First-principles data

## amorphous oxide with a metal composition of In:Ga:Zn = 5:1:6, O atom (bonded to 2 In and 2 Zn; 3.46 Å from the defect) at an O vacancy holding one H (charge +1; as H on metal; the missing O was bonded to 1 In and 2 Zn; nearest metals Zn at 1.9 Å, Zn at 2.0 Å, In at 2.3 Å, Zn at 2.8 Å and Zn at 3.1 Å)
r2SCAN results
remark: such values missed their lab check; a learned potential made the glass; includes a lasting rearrangement of the glass
¹⁷O quadrupole coupling constant (C_Q): -3.80 MHz
electric field gradient asymmetry parameter: 0.71

## clean Ir(111), ordered monolayer of the thiol C11H24S (R-SH → RS* + ½ H2, R = undecyl)
optB88-vdW on rev-vdW-DF2 geometries results
remark: not checked against measurements; a thicker slab probably binds a little more strongly; a small difference, which magnifies errors
ΔE_rxn per additional molecule for a coverage change from 3.93 to 4.49 nm⁻² (exothermic if negative): -2.3 eV
ΔE_rxn per additional molecule for a coverage change from 4.49 to 5.24 nm⁻² (exothermic if negative): -1.7 eV

## (CH₃)₃CNH₂(ads) → CH₃C(CH₂)(CH₃)NH₂(ads) + H(ads) on Ru(0001) at a PhEt precoverage of 1.3 nm⁻², 1.59 nm² cell, PhEt: ethylbenzene
harmonic transition-state theory on rev-vdW-DF2 results
remark: this method missed its lab check on clean surfaces' barriers; any barrier to entering the layer is left out; may be too fast, as any rise to the separated fragments isn't counted
log10 of the unblocked reaction probability per gas-surface encounter at 300 °C (no blocking by the layer): -0.1

## c-silicon, interstitial ruthenium, neutral charge state, spin magnetic moment 2 μ_B
HSE06 (partly with r2SCAN force constants) + T-matrix and Boltzmann transport results
remark: the same calculation in r2SCAN missed its lab check; leaves out scattering by the defect's spin or reorientation; from a small supercell, whose images affect the defect strongly
n_defect for a 10% reduction in κ_L at 300 K: 2.8e+18 cm⁻³
n_defect for a 50% reduction in κ_L at 300 K: 6.1e+19 cm⁻³

## Ce-substituted HfO₂ (monoclinic, P21/c) with a Ce cation fraction of 12.5%, ε_xx = ε_yy = -2% referred to the polar phase's (001) plane, this phase's own lowest-energy orientation, one SQS realization, Hf₂₈Ce₄O₆₄
HSE06 on r2SCAN+rVV10 geometries results
remark: not checked against measurements; the monoclinic phase is strongly distorted
highest occupied level relative to that of the polar Pca2_1 film, aligned at the anions: -0.18 eV
conduction-band-minimum shift from the polar Pca21 film's value, anion-aligned: -0.02 eV

## orthorhombic Pca2_1 ZrO₂ with La and Sc on 3.12% and 3.12% of the cation sites and compensating V_O on 1.56% of the O sites, fully relaxed, single Zr₃₀LaScO₆₃ SQS
PBEsol results
mean static relative permittivity at constant strain: 26.9
ε_11^S (static, a = long axis): 23.2
constant-strain static dielectric constant, b-axis component: 28.3
ε_33^S (static, polar axis c): 29.1

## monoclinic HfO2 in P21/c, Nb on Hf's site next to interstitial F, charge +1, spin 1/2, about C1 symmetry, nucleus: F with 2 O at 2.09 to 2.34 Å and 3 Hf at 2.23 to 2.42 Å, part of the defect, 2.09 Å from the atom with the most spin
DD-PBE0 on HSE06 geometries results
a_iso(¹⁹F): 309 MHz
¹⁹F dipolar hyperfine coupling T (A∥ = A_iso + 2T): 182 MHz
spin density integrated over the atom's Voronoi cell: 0.091 electrons

## Y₂O₃ with an amorphous structure, one N2 molecule, at one cell's bottleneck, in a ring of 4 Y and 4 O atoms, centred 1.33 Å from the nearest atom of the undisturbed glass, closest contact N to O 2.00 Å, at the transition state
r2SCAN+rVV10 results
remark: a learned potential made the glass; bonds of the glass change; the gas is partly an ion, which semilocal DFT favours; a lower path may be missing
net Bader charge on the molecule: -0.39 e
guest molecule bond length: 1.135 angstrom
max. glass-atom displacement: 1.50 angstrom
glass deformation energy E_def: 2.19 eV